Computed values

formula  symmetry  system  theory  remark  result
electron-induced dipolar dissociation of gaseous WClBr2 into Br⁻ and WClBr⁺  -  -  r²SCAN-D4//ωB97X-D3(BJ)  not checked against measurements  thermochemical threshold energy at 0 K 8.41 eV
electron-induced dipolar dissociation of gaseous OsH4 into H⁻ and OsH3⁺  -  -  CCSD(T)//ωB97X-D3(BJ)  not checked against measurements  thermochemical threshold energy at 0 K 10.67 eV
Ni-Al compound NiAl  Pm-3m  self-supporting film (orientation (100), thickness 0.72 nm), conduction along [011] at 300 K, 5 layers of atoms, each face ending in aluminum  r²SCAN  not checked against measurements; a slightly lower magnetic state may exist  ballistic conductance per width 11.4 G₀/nm; ballistic conductance per cross-sectional area 1.23 ×10¹⁵ S/m²; ratio to the bulk's ballistic conductance per area 1.20; ratio to the bulk's conductivity (at the same constant relaxation time) 1.10
Si  -  Cl_i–Ge_Si, charge +1, C1 symmetry, local vibrational mode: the only one, an asymmetric Si-Cl-Si stretch  r²SCAN  may depend on the cell's size and k-points  isotope shift of the harmonic wavenumber (³⁷Cl in place of ³⁵Cl at the defect's Cl) -1.6 cm-1